## SrMg3PbN4 (space group Cm)
PBEsol results
lowest q = 0 optical phonon frequency ν<sub>opt</sub> (minus sign if imaginary): 48.36 cm⁻¹

## CdFe<sub>2</sub>Si (space group P4/mmm)
PBEsol results
lowest q = 0 optical phonon frequency ν<sub>opt</sub> (minus sign if imaginary): 120.9 cm⁻¹

## Au<sub>4</sub>RhSc<sub>5</sub> (space group P4/mmm)
PET-OMat-S (machine-learned potential) results
lowest q = 0 optical phonon frequency ν<sub>opt</sub> (minus sign if imaginary): 37.78 cm⁻¹

## Cs2PtTe2 (space group Immm)
MACE-MPA-0 (machine-learned potential) results
lowest q = 0 optical phonon frequency ν<sub>opt</sub> (minus sign if imaginary): 29.57 cm⁻¹

## AuHSe (space group P-1)
vdW-DF-C09 results
lowest q = 0 optical phonon frequency ν<sub>opt</sub> (minus sign if imaginary): 88.00 cm⁻¹

## Li2CdSiSe2Te2 (space group Fmm2)
SG4 results
lowest q = 0 optical phonon frequency ν<sub>opt</sub> (minus sign if imaginary): 35.59 cm⁻¹

## C<sub>6</sub>H<sub>8</sub>F<sub>4</sub>Hg<sub>2</sub>N<sub>2</sub> (space group P-1)
HSE06+D3(BJ) results
lowest q = 0 optical phonon frequency ν<sub>opt</sub> (minus sign if imaginary): 39.40 cm⁻¹

## PbAlPd<sub>2</sub> (space group P2<sub>1</sub>/c)
PBEsol results
lowest q = 0 optical phonon frequency ν<sub>opt</sub> (minus sign if imaginary): 51.58 cm⁻¹

## SnWS4 (space group Pmma)
PET-OMat-S (machine-learned potential) results
lowest q = 0 optical phonon frequency ν<sub>opt</sub> (minus sign if imaginary): 29.19 cm⁻¹

## NiSrTeO<sub>6</sub> (space group P312)
PBEsol results
lowest q = 0 optical phonon frequency ν<sub>opt</sub> (minus sign if imaginary): 123.9 cm⁻¹

## ordered Ta<sub>0.5</sub>Nb<sub>0.5</sub>W<sub>0.5</sub>Mo<sub>0.5</sub> (space group F-43m)
HISS results
lowest q = 0 optical phonon frequency ν<sub>opt</sub> (minus sign if imaginary): 185.1 cm⁻¹

## Hf<sub>5</sub>BSn<sub>3</sub> (space group P6<sub>3</sub>/mcm)
SevenNet-0 (machine-learned potential) results
lowest q = 0 optical phonon frequency ν<sub>opt</sub> (minus sign if imaginary): 48.11 cm⁻¹

## SnZn<sub>2</sub>Ru<sub>3</sub> (space group P-3m1)
PET-OMat-S (machine-learned potential) results
lowest q = 0 optical phonon frequency ν<sub>opt</sub> (minus sign if imaginary): 82.58 cm⁻¹

## Sn<sub>6</sub>AuAg<sub>2</sub>Ni<sub>3</sub>Pd<sub>3</sub> (space group R3)
PET-OMat-S (machine-learned potential) results
lowest q = 0 optical phonon frequency ν<sub>opt</sub> (minus sign if imaginary): 42.65 cm⁻¹

## C<sub>3</sub>H<sub>5</sub>N<sub>3</sub>O<sub>4</sub> (space group Cc), at 6 GPa
r²SCAN+D3(BJ) results
lowest q = 0 optical phonon frequency ν<sub>opt</sub> (minus sign if imaginary): 80.96 cm⁻¹

## HgZr<sub>4</sub>Hf (space group P4/mmm)
PBEsol results
lowest q = 0 optical phonon frequency ν<sub>opt</sub> (minus sign if imaginary): 44.92 cm⁻¹

## AlAgIBr<sub>3</sub> (space group P1)
PET-MAD-S 1.6 (machine-learned potential) results
lowest q = 0 optical phonon frequency ν<sub>opt</sub> (minus sign if imaginary): 28.95 cm⁻¹

## nickel tantalate (NiTa<sub>2</sub>O<sub>6</sub>) (space group Cmmm)
PET-OMat-S (machine-learned potential) results
remark: not the ground state
lowest q = 0 optical phonon frequency ν<sub>opt</sub> (minus sign if imaginary): 29.18 cm⁻¹

## PbHfSn<sub>2</sub>O<sub>6</sub> (space group P4mm)
MACE-MPA-0 (machine-learned potential) results
lowest q = 0 optical phonon frequency ν<sub>opt</sub> (minus sign if imaginary): -115.7 cm⁻¹

## monoclinic TaBiBa<sub>2</sub>O<sub>6</sub>
PBEsol results
lowest q = 0 optical phonon frequency ν<sub>opt</sub> (minus sign if imaginary): 63.05 cm⁻¹
relative permittivity ε<sub>r</sub> (electronic contribution, averaged over directions): 5.699
long-wavelength refractive index n<sub>∞</sub> averaged over polarisation directions: 2.387

## C<sub>4</sub>H<sub>5</sub>N<sub>3</sub>O<sub>2</sub> (space group P1), at 1.5 GPa
rVV10 results
remark: doubtful: it relaxed to a cell whose proportions differ from the given one's by over 8%
lowest q = 0 optical phonon frequency ν<sub>opt</sub> (minus sign if imaginary): 99.26 cm⁻¹

## In<sub>2</sub>B<sub>3</sub>As<sub>3</sub>Sb<sub>2</sub> (space group Imm2)
PET-OMat-S (machine-learned potential) results
lowest q = 0 optical phonon frequency ν<sub>opt</sub> (minus sign if imaginary): 22.89 cm⁻¹

## NbHf<sub>2</sub>Sb (space group P4/mmm)
PET-OMat-S (machine-learned potential) results
lowest q = 0 optical phonon frequency ν<sub>opt</sub> (minus sign if imaginary): 94.21 cm⁻¹

## nickeline (NiAs) (space group P63/mmc), +3% biaxial strain in the (10-10) plane, other dimensions held
LDA results
lowest q = 0 optical phonon frequency ν<sub>opt</sub> (minus sign if imaginary): 92.41 cm⁻¹